* Al3B2As5 (space group I-4m2), (100) surface, 3.7 Å film: PBEsol VBM depth below vacuum 5.05 eV
* rhombohedral NbPo<sub>2</sub>H (space group R3m), two-dimensional crystal, thickness of 2 layers: r2SCAN+D3(BJ) VBM depth below vacuum 4.46 eV
* tetragonal SrTe<sub>2</sub> (space group I4/mcm), (100) surface plane, slab thickness = 10.4 Å: PBEsol VBM depth below vacuum 4.72 eV
* tetragonal CaFeCoC<sub>2</sub> (space group I-4m2), (100) surface plane, slab thickness = 6.8 Å: HSE06 VBM depth below vacuum 4.21 eV
* monoclinic Pb<sub>3</sub>SnSe<sub>2</sub>Te<sub>2</sub> (space group Cm), (010) surface plane, slab thickness = 6.6 Å: r2SCAN VBM depth below vacuum 4.57 eV
* tetragonal zircon bismuth orthovanadate (space group I4<sub>1</sub>/amd), (100) surface plane, slab thickness = 3.7 Å: HSE06 VBM depth below vacuum 8.23 eV
* HRhS<sub>2</sub>, two-dimensional crystal: PBEsol VBM depth below vacuum 5.41 eV
* monoclinic In<sub>3</sub>Ga<sub>2</sub>P<sub>2</sub>As<sub>3</sub> (space group Cm), (010) surface plane, slab thickness = 6.2 Å: r2SCAN+D3(BJ)-ATM VBM depth below vacuum 5.26 eV
* monoclinic Y<sub>2</sub>NiF<sub>8</sub> (space group C2/m), (001) surface plane, slab thickness = 8.6 Å: r2SCAN VBM depth below vacuum 5.91 eV
* tetragonal SrPbSe<sub>2</sub> (space group P4/mmm), (110) surface plane, slab thickness = 18.4 Å: vdW-DF3-opt2 VBM depth below vacuum 4.52 eV
* orthorhombic Ti<sub>2</sub>VO<sub>6</sub> (space group Pnnm), (100) surface plane, slab thickness = 7.0 Å: r2SCAN VBM depth below vacuum 5.73 eV
* rhombohedral PtSe<sub>2</sub> (platinum(IV) selenide) (space group R-3m), two-dimensional crystal, thickness of 2 layers: HSE06 VBM depth below vacuum 5.66 eV